Compound  Space group  Case  Theory  Remark  Surface energy per unit area [J/m2]
Ca2TiO4 (001) surface  P2_1/c, no. 14  -  DFT-r2SCAN  perhaps lowered by a distortion  0.92
cubic PbTiO3 (100) surface  -  -  DFT-r2SCAN  -  0.76
Ti4MoAl3 (112) surface  I4/mmm, no. 139  -  DFT-r2SCAN  -  2.17
C15 TaV2  Fd-3m  (311) surface  DFT-r2SCAN  -  2.87
ScHfCu2 (110) surface  Fm-3m, no. 225  -  DFT-r2SCAN  -  1.59
Ta2GaC  R3m  (01-18) surface  DFT-r2SCAN  -  2.45
AgAuZn2  Fm-3m  (100) surface  DFT-r2SCAN  -  1.01
D022 VAl3  I4/mmm  (100) surface  DFT-r2SCAN  -  2.10
VW3  Fm-3m  (111) surface  DFT-r2SCAN  -  3.77
La3Al  Pm-3m  (100) surface  DFT-r2SCAN  -  0.83
RhZn  Pm-3m  (210) surface  DFT-r2SCAN  -  2.10
CsCl-type TiZn (100) surface  -  -  DFT-r2SCAN  -  2.20
B2 YIn (100) surface  -  -  DFT-r2SCAN  -  1.23
ScMgAl (111) surface  Cmmm, no. 65  -  DFT-r2SCAN  -  1.23
Cu2InGaTe4 (100) surface  I-4, no. 82  -  DFT-r2SCAN  -  0.57
NiCu2ZnSb2 (10-11) surface  R3m, no. 160  no spin  DFT-r2SCAN  -  0.90